| compound | space group | theory | result |
|---|---|---|---|
| Cu4 Fe10 Ge5 Mn1 | R$\bar{3}$m, No. 166 | GGA-PBE | lattice constant a 4.077 Å; lattice constant c 49.83 Å |
| Mo1 Si6 Ti1 Zr1 | P2, No. 3 | DFT-LDA | density of states within about 0.2 eV of the Fermi level 0.273 states/eV per atom |